Zn_Hf near the a-HfO2/a-In3GaZn2O8 interface, interface 1, depth 2.0 Å into a-HfO2, 8 oxygen neighbors; TASK (remark: one site in one model; one charge is only metastable; includes a wider rearrangement of the stack; involves a charge at which the stack's own anions bond to each other; the same calculation in HSE06 missed its lab check); (+1/0) charge transition level above the VBM of amorphous In3GaZn2O8: -0.16 eV
interstitial O near the a-Al2O3/a-In3GaZn2O8 interface, 7.3 Å from interface 2 inside amorphous In3GaZn2O8, coordinated by 1 In + 1 O + 1 Zn in the +2 charge state and by 2 In + 2 Zn in the -2 state; TASK (remark: one site in one model; one charge is only metastable; the glass itself may hold the carrier; not converged with the cell's size; the same calculation in HSE06 missed its lab check); (+2/+1) charge transition level above the VBM of amorphous In3GaZn2O8: -0.26 eV; (+2/0) charge transition level above the VBM of amorphous In3GaZn2O8: -0.12 eV